According to PBE, SnMoN2Br2 [P-6m2] has an energy of formation of 0.04 eV/atom.
At the PBEsol level, cubic perovskite O₃RuSr shows an energy of formation of -1.88 eV/atom.